Calculated properties

Formula, Symmetry, Case, Method, Result
trigonal CsTaP2O8, P-3, -, r2SCAN+rVV10, volume 16.1 Å³ per atom
InGa2Se3, Cm, start: r²SCAN, GW (G0W0 from r2SCAN), calculated band gap 1.82 eV
hexagonal tungsten ditelluride, P-6m2, -, r2SCAN+D4, volume 28.5 Å³ per atom
rhombohedral ZrInS2, R3m, -, r2SCAN, ratio of the second-greatest to the greatest of the three principal plasma energies 1; mean ε2 of the transitions between bands from 800 to 2500 nm 16.4; mean absorption of a small sphere in water from 700 to 1350 nm 14.2 μm² per μm³; mean absorption of a small sphere in water from 400 to 700 nm 12.8 μm² per μm³
tetragonal CuZrGeAs, P4/nmm, -, isotropic Eliashberg theory in PBEsol, superconducting temperature by isotropic Eliashberg theory 0.0 K
tetragonal magnesium molybdate, I41/amd, -, r2SCAN, energy above competing phases 88 meV/atom
cubic elpasolite LuNaRb2F6, -, -, "r2SCAN, of the electrons alone, at long wavelengths", refractive index 1.440; birefringence 0.000
TlPbTe2Cl2, P4mm, "wavelength: 1550, thickness: 10", r2SCAN, redness a* 15; yellowness b* 23; chroma C* 28; share of sunlight that a flat surface absorbs 44 %; transmittance of daylight through a film 10 nm thick 85 %; width of the hyperbolic range of photon energy 1.99 eV